Computed values

r2SCAN on r2SCAN+rVV10 geometries gives a surface P atom (bonded to 3 In, and to C of the adsorbate; 0.3 Å below the adsorbate-free surface's top heavy atom) beside reacted InMe3 (split into C2H6In (on In and P) and CH3 (on P)) on InP(110) (clean surface) (areal coverage of 0.68 per square nanometer) (remark: other products may be lower) a Bader effective charge of phosphorus in the ground state of -0.16 e and a final-state partial charge on P from Bader analysis, including the charge of the core hole of -0.50 e.